r2SCAN+rVV10 gives InAlF4 [P4/mbm] a bulk modulus K of 60 GPa. r2SCAN gives Th2IrS [Cmcm] a bulk modulus K of 122 GPa. r2SCAN gives LaNdMn4GeSi3 [Amm2] a bulk modulus K of 87 GPa. r2SCAN gives P2SeS4 [I-4] a bulk modulus K of 12 GPa.